Computed values

Calculations on the reaction GeH2(g) → GeH2* (addition to dangling bonds; the Ge atom bridges the two sites) at the two atoms of one dimer (bare Si and bare Si) on bare Si(001)-2×1 surface (in-plane supercell area 2.36 nm²) with r²SCAN+rVV10 yield a ΔE$_{ZPE}$ of the product state, referenced to the separated reactants of 0.15 eV.

Calculations on IrH(CO)$_4$ + CH$_3$CH$_2$I + H$_2$ thermal ALD of Ir on an Ir(111) substrate, reactants dosed in the order listed (doses: 10 Pa for 2 s then 100 Pa for 10 s then 100 Pa for 10 s, with 5 s purges) with a mean-field microkinetic model on RPBE//rev-vdW-DF2 (worse than guessing on published processes) (remark: this model missed its lab check; the model has no sink for the precursor's carbon, so any that stays limits growth; no sign that the precursor is stable) yield an atomic layer deposition window, upper temperature (scanned 50–400 °C) of 50 °C.

With r²SCAN, we obtain for a Zn atom (bonded to 4 O at 1.85 to 2.40 Å) in a-InGaZnO$_4$ (no defects, quench #2) (remark: such values missed their lab check; a learned potential made the glass) a ⁶⁷Zn quadrupolar coupling constant C_Q of 43.2 MHz and a η$_Q$ of 0.65.

With ωB97M(2)//PBE0-D3(BJ), we obtain for gaseous Mn(nacnac)2 (nacnac: N,N'-dimethyl-2,4-pentanediiminato) an energy of the quartet relative to the sextet of 52.6 kJ/mol.

With ωB97M-V/SMD//B3LYP-D4, we obtain for the intermediate in the aqueous oxidation of the Si-Ge bond of Si(GeH3)(OH)2-GeH3 (a cluster model of SiGe) by ClO⁻ (3 further explicit waters, etchant at 1 mol/L, multistep oxidation; at this point: adduct) a Wiberg bond index of the Si–Ge bond to the leaving group of 0.83, a q$_{IAO}$(central Si) of 1.19 e and an IAO charge on the leaving Ge of 0.12 e.

Calculations on the gas-phase reaction e + TiBr$_2$ → TiBr + Br⁺ + 2e with B2GP-PLYP-D3(BJ)//ωB97X-D3(BJ) (remark: not checked against measurements) yield a thermodynamic threshold energy at 0 K of 16.11 eV.

Calculations on an O atom (bonded to N; one of 2 alike) of gaseous nitric acid (HNO3) (isolated gas-phase molecule) with r²SCAN ΔSCF on r²SCAN+rVV10 geometries yield an O 1s binding energy (referenced to the vacuum level, calibrated to one measured line) of 540.56 eV, a XPS chemical shift of O 1s vs. O bonded to 2 H in H$_2$O(g) of 0.66 eV, an initial-state O 1s chemical shift referenced to O bonded to 2 H atoms in the free H$_2$O molecule of 1.95 eV and an O 1s BE shift due to final-state effects, referenced to O with 2 bonded H neighbors in H$_2$O vapor of -1.29 eV.

With ωB97M-V//ωB97X-D3(BJ), we obtain for the insertion channel of the gas-phase SiF₂ + RhCl(PF₃)₂ reaction leading to Rh(SiClF₂)(PF₃)₂ (remark: this method missed its lab check on transition metals' reaction enthalpies; the bond is only partly broken in the product) a ΔH$_r$(T = 298 K) of -209.6 kJ/mol, a reaction Gibbs free energy (T = 100 °C, p = 1 bar) of -143.5 kJ/mol, a reaction Gibbs free energy (T = 200 °C, p = 1 bar) of -125.2 kJ/mol, a reaction Gibbs free energy (T = 300 °C, p = 1 bar) of -107.1 kJ/mol and a reaction Gibbs free energy (T = 400 °C, p = 1 bar) of -89.1 kJ/mol.

With CCSD(T)//ωB97X-D3(BJ), we obtain for the gas-phase dissociative electron attachment e⁻ + MeOCH2CH2OMe → CH3OCH2CH2O⁻ + CH3 (parent molecule: 1,2-dimethoxyethane) (remark: not checked against measurements) a thermodynamic threshold energy at 0 K of 1.59 eV.

With PBEsol + defect scattering theory, we obtain for the $\mathrm{W_{i}}$ defect in Ni$_2$Al$_3$ [P$\bar{3}$m1] (remark: not checked against measurements) an isotropic average of the dilute-limit defect resistivity per at.% of 43.1 μΩ cm per at.%.

With PBEsol ΔSCF on HSE06 geometries, we obtain for a Si atom (bonded to 3 O at 1.62 to 1.66 Å and 1 Si at 2.47 Å; 1.3 Å from the defect's centre; 5.6 Å into the amorphous SiO2 from the interface) at an O vacancy (charge 0; 5.6 Å into the amorphous SiO2 from the interface) in a stack of SiO$_2$-capped Si$_{0.75}$Ge$_{0.25}$(001) pseudomorphically strained to silicon (remark: atoms' shifts narrowly missed their lab check; one small model of the interface; the alloy is an ordered stand-in; a final state kept from drawing electrons into an empty level; the frozen core made Si's shifts 12% too large in test molecules) a ΔE$_B$(Si 2p) relative to the same atom in the defect-free system of -0.52 eV, a Si 2p core-level shift in the initial-state approximation, with respect to the same atom in the absence of the defect of -0.04 eV and a final-state component of the Si 2p CLS vs. the same atom in the defect-free cell of -0.48 eV.

Calculations on gaseous MoHCl3 (name: trichlorohydridomolybdenum) with ωB97X-D3(BJ) yield a charge on the Mo atom from Hirshfeld population analysis (HPA) of 0.56 e, a charge on the H atom from Hirshfeld population analysis (HPA) of -0.09 e, a Hirshfeld atomic charge of each Cl of -0.16 e, a Hirshfeld spin density on Mo of 1.66, a Hirshfeld spin density on H of 0.02 and a Hirshfeld spin density on each chlorine atom of 0.11.

Calculations on the etch step (*O)3Si(OH) + HCl(g) → (*O)3SiCl + H2O(g) (HCl replacing OH) on amorphous SiO$_2$ terminated with free OH groups at 1.4 per nm² (Si site with initial Si-O bond lengths of 1.62, 1.63, 1.65 and 1.66 Å, cleavage of the 1.62 Å bond, 1.45 nm² surface cell) with transition-state theory on HSE06-D3(BJ)//r²SCAN+rVV10 (remark: r2SCAN+rVV10 missed its lab check on barriers; one patch of a glass that a learned potential made; one site of one small amorphous model; the surface is metastable, as it has a lower form) yield a log10 of the elementary-step rate per free surface site in s⁻¹ from the gas at p = 1 Torr and T = 25 °C of -10.9, a log10 of the elementary-step rate per free surface site in s⁻¹ from the gas at p = 1 Torr and T = 250 °C of -5.2, a log10 of the elementary-step rate per free surface site in s⁻¹ from the gas at p = 1 Torr and T = 600 °C of -2.1, a log10 k (k in s⁻¹, reaction from the adsorbed state, 25 °C) of -7.7, a log10 k (k in s⁻¹, reaction from the adsorbed state, 250 °C) of 0.6 and a log10 k (k in s⁻¹, reaction from the adsorbed state, 600 °C) of 4.9.

With PBE0-D3(BJ)//ωB97X-D3(BJ), we obtain for electron-impact polar dissociation of WO gas to O⁻ + W⁺ (remark: not checked against measurements; includes a large, rough spin-orbit shift; a ground state's spin is unsure) a thermodynamic threshold energy at 0 K of 13.25 eV.

With rev-vdW-DF2, we obtain for the reaction Al(CH3CH(CH2)CH3)2(Me-amd)* → Al(CH3CH(CH2)CH3)2* + Me-amd* on Al/Co-terminated CoAl(110) (Me-amd: N,N'-dimethylacetamidinate) (remark: this method missed its lab check) a saddle-point energy with respect to the gaseous reactant of -1.98 eV.

With HSE06 ΔSCF on r²SCAN+rVV10 geometries, we obtain for an Al atom (bonded to 3 C, and to O of the surface) of intact adsorbed AlEt3 on pristine monoclinic HfO$_2$($\bar{1}$11) (coverage 0.76 × 10¹⁴ cm⁻²) (remark: its lab check passed, but had no case like this; its calibration, in a metal, may not carry over) an Al 2p3/2 binding energy (referenced to the vacuum level of the adsorbate-free surface, calibrated to one measured line) of 77.31 eV.

Calculations on the reaction [C2H6N]* + Ru(EtCp)2 → EtCp* + [C2H6N]Ru(EtCp) (Ru(EtCp)2 = bis(ethylcyclopentadienyl)ruthenium) at a full inhibitor layer of bis(dimethylamino)dimethylsilane (bound by SiMe2(NMe2)2 → SiC4H12N* + C2H6N*; 1.3 per nm²) on clean (110) surface of tungsten (1.48 nm² surface unit cell, gas-phase pressure of 10 Pa) with transition-state theory on optB88-vdW//r²SCAN+rVV10 (remark: not checked against measurements; from a constrained structure, not a true saddle; with estimated vibrations) yield a lg(k/s⁻¹) for the reaction starting from the adsorbed state, 250 °C of -30.6.

With r²SCAN+rVV10, we obtain for one Mo atom on free-standing monolayer 1T-HfSe2 with one Se vacancy in the upper face (at the transition state for passing through) a vertical displacement from the sheet midplane, upward positive of 0.09 angstrom, an atoms-in-molecules (AIM) charge on Mo of 0.05 e, a m$_{Hirshfeld}$(Mo) of 0.44 μB, a total spin moment M$_{tot}$ of 0 μB, a minimum Mo–Hf distance of 2.50 angstrom and a minimum Mo–Se distance of 2.58 angstrom.

With transition-state theory on r²SCAN+rVV10, we obtain for tricarbonyl(trimethylenemethane)ruthenium adsorbed on a full inhibitor layer of hexafluoroacetylacetone (enol) (bound by Hhfac + NH2* → C5HO2F6* + NH3; 1.7 per nm²), less one molecule per cell, on amorphous Si$_3$N$_4$ surface with 4.3 NH$_2$ nm⁻² and 4.3 NH nm⁻² (1.16 nm² surface unit cell, gas-phase pressure of 10 Pa) (remark: not checked against measurements; one patch of a glass that a learned potential made; the slab has a lower form; with estimated vibrations) a log10 of the equilibrium fractional coverage by the intact molecule at 250 °C, ignoring reactions of -7.0.

With transition-state theory on r²SCAN+rVV10 (no better than guessing on published processes), we obtain for the initial uptake of (ethylcyclopentadienyl)(pyrrolyl)ruthenium with no inhibitor on clean Ru(0001) surface versus an a-HfO$_2$ surface with 6.7 OH groups per nm² (P$_{prec}$ = 10 Pa) (remark: this method missed its lab check on sticking probabilities; first steps on ideal surfaces, not a film's selectivity; one patch of a glass that a learned potential made; this approach missed its lab check on selectivity; uptake on HfO2 may be too high; uptake on Ru(0001) may be too high) a log10 of the ratio of the uptake rate on Ru(0001) to that on HfO$_2$ at 150 °C of 0.0 and a log10 of the ratio of the uptake rate on Ru(0001) to that on HfO$_2$ at 350 °C of 5.9.

Calculations on Pt in place of one Pd atom 4.5 Å below the Pd(111) surface with BEEF-vdW on rescaled rev-vdW-DF2 geometries (remark: the same calculation in rev-vdW-DF2 missed its lab check on pure metals) yield a ΔE$_{sub}$ (Pt from Pt(s), Pd to Pd(s)) of -0.07 eV.

With r²SCAN, we obtain for interstitial Cl in amorphous Ga-Zn-O with an Ga/Zn atomic ratio of 5/1 (charge -1, as a chloride ion, with Cl bonded to Ga at 2.26 Å) (remark: a learned potential made the glass) a highest local vibrational mode frequency of the defect (harmonic, frozen host) of 279 1/cm and a Bader charge on that Cl atom of -0.66 e.

With ωB97M-V//ωB97X-D3(BJ), we obtain for the gas-phase dissociative ionization e⁻ + MoO2(Me-amd) → MoO(Me-amd) + O⁺ + 2 e⁻ (Me-amd: N,N'-dimethylacetamidinato) (remark: not checked against measurements) a thermodynamic threshold energy at 0 K of 20.52 eV.

Calculations on an N atom (in C10H31N5Ta, which has no bond to the surface; bonded to 2 C and Ta; N-C 1.44 to 1.45 Å, N-Ta 2.02 Å) of reacted Ta(NMe2)5 (turned into C10H31N5Ta (with H from the slab, with no bond to the surface)) on Ru(0001) with 1 ML of H in fcc sites (coverage 0.99 × 10¹⁴ cm⁻²) with r²SCAN on r²SCAN+rVV10 geometries (remark: other products may be lower) yield an initial-state Bader charge of N (no core hole) of -1.24 e.